Calculated properties

Crystal, Symmetry, Method, Remark, Maximum zone-center phonon frequency (no LO-TO splitting) [cm⁻¹]
La₆InSn₃, "Pmm2, no. 25", PET-MAD-S 1.6 (machine-learned potential), without LO-TO splitting, 150